1. RuNi (P4/mmm, #123), constrained to the RuIr lattice: GGA-PBEsol lowest optical phonon at the zone centre (negative if imaginary) 128.5 cm⁻¹
2. hafnium diselenide (P2$_1$/c, #14), +2% biaxial strain in (100), no Poisson relaxation: r²SCAN lowest optical phonon at the zone centre (negative if imaginary) 47.18 cm⁻¹
3. GeP, sheet: GGA-PBEsol lowest optical phonon at the zone centre (negative if imaginary) 61.76 cm⁻¹
4. MgSnN2 (P3m1), on the lattice of MgGeN2: GGA-PBEsol lowest optical phonon at the zone centre (negative if imaginary) 83.56 cm⁻¹